the reactant complex of the gas-phase abstraction Al(CH3CH(CH3)O)(CH3)2 + F → Al(CH3CH(CH2)O)(CH3)2 + HF, doublet
functional: ωB97X-D3(BJ)
relative entropy at 298 K and 1 bar (vs. separated reactants): -125.0 J/(mol K)
length of the extra aluminum-fluorine bond connecting the two reaction partners: 1.67 Å
Mayer bond order for the additional inter-reactant Al-F bond: 1.03
total Hirshfeld charge of the reactant 1 fragment: 0.32 e
net unpaired spin population on the atoms from the first reactant: 0.98

non-crystalline La₂Si₂O₇, one N2 molecule, at the migration bottleneck of one glass model, centred 1.9 Å from the nearest atom before gas insertion, tightest contact 2.39 Å from guest N to host O
functional: transition-state theory on r²SCAN+rVV10
remark: not checked against measurements; a learned potential made the glass; bonds of the glass change; what the saddle joins is unconfirmed; a lower path may be missing; the top is approximate, as no saddle converged; uncertain by an order of magnitude or more; a real film may be far more permeable
log₁₀ gas permeability in mol·m/(m²·s·Pa), that cell, dilute limit, 25 °C: -53.8
log₁₀ gas permeability in mol·m/(m²·s·Pa), that cell, dilute limit, 200 °C: -39.8
log₁₀ gas permeability in mol·m/(m²·s·Pa), that cell, dilute limit, 400 °C: -32.7
log₁₀ gas permeability in mol·m/(m²·s·Pa), that cell, dilute limit, 900 °C: -25.4

α-cristobalite SiO2(101) with 4.9 single silanols per nm², O atom (in C8H21HfO4; bonded to C and Hf; one of 3 alike) of reacted Hf(OEt)4 (turned into C8H21HfO4 (with H from the slab, on O)), coverage 0.61 per nm²
functional: PBEsol ΔSCF on r²SCAN+rVV10 geometries
remark: not checked against measurements; other products may be lower
core-level O 1s binding-energy shift (relative to O bonded to C and Hf in gaseous Hf(OEt)4, a mean over 4 such atoms): -0.47 eV

amorphous As2Se3, reaction As-As + HCl → As-Cl + H-As of one molecule with one As-As bond, at one 2.5 Å bond picked as typical, with the attacked As bonded to 2 Se and 1 As, and the leaving As to 2 Se and 1 As at angles of 89° and 101° to the bond, in the product
functional: r²SCAN+rVV10
remark: a learned potential made the glass
net atomic charge on the attacked As (Bader): 0.76 e
Bader charge q(As) of the leaving atom: 0.62 e
AIM charge on the chlorine atom from the reactant molecule: -0.48 e
transferred-H Bader charge: -0.22 e